Formula & Functional & Remark & Δt (thickness added to the stack) [Å] & Excess energy per cation over the crystalline oxide [eV] \\
\hline
amorphous SiO2/HfO2 with an oxide layer of 75% Cs and 25% Mo & r2SCAN meta-GGA & a learned potential made the glass & 4.10 & -1.72 \\
amorphous SiO2/HfO2 with an oxide layer of 50% Ge and 50% Ti & r2SCAN meta-GGA & a learned potential made the glass & 2.60 & 0.274 \\
a-SiO$_{2}$/a-HfO$_{2}$ (Al oxide layer) & r2SCAN meta-GGA & a learned potential made the glass & 1.96 & 0.407 \\
amorphous SiO$_{2}$/HfO$_{2}$ with a mixed-oxide dipole layer (75% Na, 25% Dy) & r2SCAN meta-GGA & a learned potential made the glass & 1.80 & -0.958 \\
amorphous SiO$_{2}$/HfO$_{2}$ with a mixed-oxide dipole layer (75% Nb, 25% Ra) & r2SCAN meta-GGA & a learned potential made the glass & 3.48 & -0.596 \\
amorphous SiO$_{2}$/HfO$_{2}$ with a mixed-oxide dipole layer (50% Tb, 50% Tl) & r2SCAN meta-GGA & a learned potential made the glass & 2.65 & -0.359 \\
amorphous SiO2/HfO2 with an oxide layer of Mg & r2SCAN meta-GGA & a learned potential made the glass & 1.50 & 0.069 \\
amorphous SiO2/HfO2 with an oxide layer of 50% Al and 50% Zr & r2SCAN meta-GGA & a learned potential made the glass & 2.31 & 0.430 \\
amorphous SiO2/HfO2 with an oxide layer of 50% Al and 50% Ta & r2SCAN meta-GGA & a learned potential made the glass & 2.63 & 0.337 \\
amorphous SiO$_{2}$/HfO$_{2}$ with a mixed-oxide dipole layer (75% Ta, 25% P) & r2SCAN meta-GGA & a learned potential made the glass & 3.46 & -0.118 \\